{"formula": "gas-phase ion-pair formation e⁻ + SiH(NEt2)2 → SiH(NEt2)⁻ + NEt2⁺ (rearranged) + e⁻", "xc": "PBE0-D3(BJ)//ωB97X-D3(BJ)", "remark": "not checked against measurements", "thermochemical reaction threshold ΔE(0 K) [eV]": 7.18}
{"formula": "parallel bilayer of ZrS2 on H-MoTe2 in AbA AbC stacking", "case": "stacking listed bottom to top, anions in uppercase, layers strained to a common in-plane lattice constant", "xc": "rev-vdW-DF2", "remark": "not checked against measurements; rough, as the gap is nearly or fully closed; sensitive to the choice of valence shells", "E_rel (reference: AbA BcA stacking) [meV per unit cell]": 87.80, "spacing of the atomic planes bounding the van der Waals gap [Å]": 3.697}
{"formula": "P42/nmc tetragonal Hf₀.₅Zr₀.₅O₂, Cr on 6.25% of cation sites, compensating O vacancies on 1.56% of O sites", "case": "no applied stress, one SQS realization with cell contents Hf₁₅Zr₁₅Cr₂O₆₃", "xc": "DFT (r2SCAN)", "remark": "the same calculation in r2SCAN+rVV10 missed its lab check; the tetragonal cell is distorted, and is tetragonal only on average", "total energy relative to the ferroelectric orthorhombic phase (Pca21) [meV per formula unit]": 42.8}
{"formula": "the aqueous cleavage of the B-O bond of B(OH)2-OSi(OH)3 (a cluster model of borosilicate glass) by HCl", "case": "3 further explicit waters, etchant at 1 mol/L, its parts already together, associative path", "xc": "ωB97M-V/C-PCM//B3LYP-D4", "remark": "this method missed its lab check", "Gibbs free energy of the reactant complex relative to the separated reactants at 25 °C [kJ mol⁻¹]": 7.7, "activation free energy from the separated reactants to the first transition state (B–Cl bond formation) at 25 °C [kJ mol⁻¹]": 73.9, "relative free energy ΔG of the adduct IM1 at 25 °C (separated reactants taken as zero) [kJ mol⁻¹]": 64.8, "ΔG(separated reactants → adduct Int2) at 25 °C [kJ mol⁻¹]": 76.0, "G(TS3, B-O breaking) − ΣG(isolated reactants) at 25 °C [kJ mol⁻¹]": 88.1, "product-complex free energy at 25 °C, referenced to the free reactants [kJ mol⁻¹]": 74.4}
{"formula": "gaseous ZnMe2(OMe2)", "case": "name: (dimethyl ether)dimethylzinc", "xc": "ωB97M-V//ωB97X-D3(BJ)", "positive-ion energy change on relaxing from the neutral's geometry [eV]": -0.86}
{"formula": "amorphous InGaZnO4 of low density (4.75 g/cm³)", "case": "Ga atom (bonded to 4 O; 3.02 Å from the defect) at an O vacancy (charge 0; the missing O was bonded to 2 In and 1 Zn; nearest metals Zn at 1.6 Å, In at 1.9 Å, In at 2.5 Å, Ga at 3.0 Å and Ga at 3.5 Å)", "xc": "DFT (r2SCAN)", "remark": "not checked against measurements; a learned potential made the glass; with the core hole its sign may differ", "Ga 1s XPS binding energy shift (initial-state approximation) referenced to the mean of all Ga sites in the defect-free film [eV]": 0.31, "initial-state contribution to the Ga 1s binding energy shift, referenced to the same atom with no defect present [eV]": -0.03}
{"formula": "copper at the (110) twist boundary (Σ3) of bcc molybdenum", "case": "with 1.19 solute atoms per square nanometre", "xc": "DFT (r2SCAN)", "remark": "this method missed its lab check", "segregation energy at the most stable site, relative to the most stable site in bulk Mo (negative = bound) [eV]": -0.29}
{"formula": "β-Si₃N₄", "case": "Ta substitutional on Si, q = +1, defect density 1×10²⁰ cm⁻³, without phonon-carrier scattering, orientational average", "xc": "PBEsol (partly with r2SCAN force constants) + T-matrix and Boltzmann transport", "remark": "the same calculation in r2SCAN missed its lab check on dopants that give free carriers; the defect's scattering is probably a little low; this method makes the pure crystal's conductivity far too high; a defect's relative effect may be much too large", "lattice thermal conductivity reduction at 300 K [%]": 69}
{"formula": "amorphous In-Zn-O with In:Zn = 5:1", "case": "O atom (neighbours In at 2.15 Å (which has 5 O), In at 2.19 Å (5 O), In at 2.23 Å (5 O), In at 2.62 Å (5 O); 1.94 Å from the defect) at an O vacancy (charge 0; the missing O was bonded to 4 In; nearest metals In at 2.0 Å, In at 2.1 Å, In at 2.3 Å, In at 2.4 Å and In at 3.5 Å)", "xc": "LAK on r2SCAN geometries", "remark": "such values missed their lab check; a learned potential made the glass; it may ionize in a larger cell", "C_Q (e²qQ/h) of ¹⁷O [MHz]": -4.01, "electric field gradient asymmetry parameter": 0.79}
{"formula": "bare W(110)", "case": "HfCl4 adsorbed on a full inhibitor layer of C6H6 (bound by C6H6 → C6H5* + ½ H2; 2.7 per nm²), less one molecule per cell,, 1.48 nm² cell, gas at 10 Pa", "xc": "transition-state theory on r2SCAN+rVV10", "remark": "not checked against measurements; with estimated vibrations", "lg θeq for molecular adsorption at 250 °C, with no reactions considered": 0.0}
{"formula": "gas-phase dissociation ZrCl2(NMe2)⁺ → ZrCl(NMe2)⁺ + Cl", "xc": "ωB97M-V//ωB97X-D3(BJ)", "remark": "not checked against measurements", "ΔE_diss(0 K) [eV]": 4.80}
{"formula": "Ge1 Si1", "sg": "F4̄3m, no. 216", "case": "struck Ge lattice atom, [0.32 -0.48 1] recoil in a 144-atom cell at 0 K, 4-fold Si coordination, launched 26° from the vector to a bonded neighbour, initial line of flight passing 1.1 Å from the Si atom 2.2 Å ahead", "xc": "r2SCAN molecular dynamics", "remark": "not checked against measurements", "stored energy E_stored of the relaxed displacement damage from a primary knock-on atom of 17.2 eV [eV]": 7.02}
{"formula": "bare Ru(0001)", "case": "S atom (bonded to 2 H, and to 2 Ru of the surface) of intact adsorbed H2S, coverage 0.99 per nm²", "xc": "r2SCAN+rVV10", "remark": "at best metastable, as a reacted form is lower", "d_S-H [Å]": 1.36, "d(S–Ru_surf) [Å]": 2.32, "Δz above the uppermost heavy atom of the adsorbate-free surface [Å]": 1.9}
{"formula": "reaction 1/2 [RhCl(PF3)2]2(g) + 1/4 [AlH(CH3)2]2(g) → Rh(s) + 1/2 Al(CH3)Cl2(g) + 2 PF3(g) + 1/2 CH4(g)", "xc": "CCSD(T) with measured sublimation enthalpies", "reaction enthalpy ΔH at T = 298 K [eV]": -0.34}
{"formula": "bare Si-Co-Si-terminated CoSi₂(111) surface", "case": "reaction MoO2Cl2 → MoO2Cl* + Cl*, supercell area of 1.10 nm²", "xc": "r2SCAN+rVV10", "remark": "other bonds change too", "Bader charge on the reacting Si atom in the transition state [e]": 0.80, "Bader charge on the reacting Mo atom in the transition state [e]": 1.28, "Bader charge on the reacting Cl atom in the transition state [e]": -0.70}
{"formula": "an N vacancy near the interface of Si3N4 on the polar faces of Al0.25Ga0.75N", "case": "0.8 Å into the Al0.25Ga0.75N from interface 2, the N face, (000-1), of Al0.25Ga0.75N against Si3N4, at a site bonded to 3 Ga + 1 Si", "xc": "HISS", "remark": "one site in one model; the same calculation in HSE06 missed its lab check", "energy of the +3/+1 transition level relative to the valence-band edge of Al₀.₂₅Ga₀.₇₅N [eV]": 1.14, "energy of the +1/0 transition level relative to the valence-band edge of Al₀.₂₅Ga₀.₇₅N [eV]": 3.32, "energy of the 0/-1 transition level relative to the valence-band edge of Al₀.₂₅Ga₀.₇₅N [eV]": 3.46}